Calculated properties

1. α-AlF3(01-12) with a single AlF3 ad-unit, reaction Al(PMe3)2* + 3 F* → AlF3(PMe3)2(g) at the added Al atom (originally bonded to 5 F), A = 1.92 nm² per surface cell: RPBE//r²SCAN+rVV10 (remark: not checked against measurements; a state may be metastable) etch product desorption energy 1.26 eV
2. ZrF4(-111) in the β phase, reaction Zr(hfac)2* + 2 F* → Zr vacancy + ZrF2(hfac)2(g) at a top Zr atom (originally bonded to 6 F), A = 1.80 nm² per surface cell: ωB97M-V//r²SCAN+rVV10 (remark: not checked against measurements) etch product desorption energy 2.31 eV
3. anatase TiO2(101) covered with 10.3 F per nm², reaction Ti(hfac)* + 3 F* → Ti vacancy + TiF3(hfac)(g) at a top Ti atom (originally bonded to 4 O and 2 F), A = 1.16 nm² per surface cell: r²SCAN+rVV10 (remark: not checked against measurements) etch product desorption energy 3.60 eV
4. HfF4(100) facet, reaction Hf(PMe3)* + 4 F* → Hf vacancy + HfF4(PMe3)(g) at a top Hf atom (originally bonded to 6 F), A = 1.52 nm² per surface cell: HSE06-D3(BJ)//r²SCAN+rVV10 (remark: not checked against measurements) etch product desorption energy 4.07 eV
5. fluorinated (-111) facet of m-ZrO2 carrying 18.0 F per square nanometre, reaction Zr(Me2amd)* + 3 F* → Zr vacancy + ZrF3(Me2amd)(g) (Me2amd = N,N'-dimethylacetamidinate) at a top Zr atom (originally bonded to already come out onto the surface, 6.4 Å from its site, and has 6 F), rebuilt surface structure, A_cell = 1.33 nm²: ωB97M-V//r²SCAN+rVV10 (remark: not checked against measurements; includes a rearrangement of the surface; the surface has many rebuilt forms, and lower ones may exist; the surface is metastable, as it has a lower form) etch product desorption energy 3.10 eV
6. fluorinated (-111) facet of m-HfO2 carrying 18.3 F per square nanometre, reaction Hf(C2H5)* + 3 F* → Hf vacancy + HfF3(C2H5)(g) at a top Hf atom (originally bonded to already come out onto the surface, 6.3 Å from its site, and has 6 F), rebuilt surface structure, A_cell = 1.31 nm²: ωB97M-V//r²SCAN+rVV10 (remark: not checked against measurements; the surface has many rebuilt forms, and lower ones may exist; the surface is metastable, as it has a lower form) etch product desorption energy 2.93 eV
7. fluorinated (-111) facet of m-HfO2 carrying 18.3 F per square nanometre, reaction Hf(hfac)2* + 2 F* → Hf vacancy + HfF2(hfac)2(g) at a top Hf atom (originally bonded to already come out onto the surface, 6.3 Å from its site, and has 6 F), rebuilt surface structure, A_cell = 1.31 nm²: RPBE//r²SCAN+rVV10 (remark: not checked against measurements; crowded by its periodic images; the surface has many rebuilt forms, and lower ones may exist; the surface is metastable, as it has a lower form) etch product desorption energy 0.09 eV
8. LaF3(0001), reaction LaBr2* + F* → La vacancy + LaFBr2(g) at a top La atom (originally bonded to 9 F), 1.33 nm² cell: r²SCAN+rVV10 (remark: not checked against measurements) etch product desorption energy 6.66 eV
9. GaF3(01-12) with a single extra GaF3 formula unit, reaction GaCl2* + F* → GaFCl2(g) at the added Ga atom (originally bonded to 6 F), A = 2.01 nm² per surface cell: RPBE//r²SCAN+rVV10 (remark: not checked against measurements) etch product desorption energy 0.59 eV
10. fluorinated beta-Ga2O3(010), 11.6 F/nm², reaction Ga(CH3)3* → Ga vacancy + Ga(CH3)3(g) at a top Ga atom (originally bonded to 3 F and 2 O), A = 1.37 nm² per surface cell: RPBE//r²SCAN+rVV10 (remark: not checked against measurements; a state may be metastable; the surface is metastable, as it has a lower form) etch product desorption energy 1.33 eV
11. ZrF4(100) in the β phase, reaction Zr(C2H5)2* + 2 F* → Zr vacancy + ZrF2(C2H5)2(g) at a top Zr atom (originally bonded to 6 F), A = 1.54 nm² per surface cell: r²SCAN+rVV10 (remark: not checked against measurements) etch product desorption energy 3.53 eV
12. In2O3 (bixbyite), (111) surface, no adsorbates, reaction InCl3(NMe3)2* + 3 H* (on O) → In vacancy holding 3 H + InCl3(NMe3)2(g) at a top In atom (originally bonded to 5 O), A = 1.78 nm² per surface cell: ωB97M-V//r²SCAN+rVV10 (remark: not checked against measurements; a state may be metastable) etch product desorption energy 1.71 eV